Calculated properties

CsAuNpTe₃ (Cmcm, #63) | r2SCAN+rVV10 | distance to the next valence band of its spin: 0.03 eV
CuInTeO₆ (P4₂nm, #102) | DFT-r2SCAN | distance to the next valence band of its spin: 0.21 eV